Q: What does r²SCAN give for ThMo₆As₂Te₆ (space group R3̄, #148)?
A: The E_form is -0.43 eV per atom.

Task: estimate the r²SCAN result for AlSiCN (space group P3m1).
Answer: E_form -0.93 eV per atom

Task: estimate the r²SCAN result for Ti2Nb2Sb2N3 (space group P-3m1).
Answer: E_form -1.10 eV per atom

Q: What does r²SCAN give for LiSr₃NH₄ (space group I4/mcm, #140)?
A: The E_form is -0.58 eV per atom.

Task: estimate the r²SCAN result for BeB₂N₂ (space group R3̄m, #166).
Answer: E_form -0.62 eV per atom

Task: estimate the r²SCAN result for Y₃Pt₂Ge₃ (space group Cmcm, #63).
Answer: E_form -1.17 eV per atom

Task: estimate the r²SCAN result for Ti2Ru8AlSi5 (space group P4/mmm).
Answer: E_form -0.83 eV per atom

Q: What does r²SCAN give for Sr₂ZrMoO₆ (space group P2₁/c, #14)?
A: The E_form is -3.09 eV per atom.